Simulation summary

With hybrid DFT (HSE06), we obtain for cubic RhCu7 (space group Fm-3m) a formation enthalpy of -0.01 eV atom⁻¹.

With DFT-LDA, we obtain for Mg2Zn3SSe4 (space group R3m) a formation enthalpy of -0.90 eV atom⁻¹.

Calculations on tetragonal La3Zn2Ga (space group P4/mmm) with PET-OMat-S (machine-learned potential) yield a formation enthalpy of -0.41 eV atom⁻¹.

With MS0, we obtain for tetragonal ZrTiNi2Ge4 (space group P4mm) a formation enthalpy of -0.58 eV atom⁻¹.